We ran r²SCAN+rVV10 on a single H adatom on bare TiC(100) and found that its d_min(adatom–C) at the saddle point of the lowest-energy hopping path is 1.63 angstrom, its saddle-point height over the outermost atom of the clean surface, lowest-energy hopping path is 0.71 angstrom, its Bader charge at the saddle point of the lowest-barrier hop is -0.08 e and its abs(μ_spin) on the adatom (Hirshfeld, easiest-hop saddle) is 0.00 Bohr magnetons.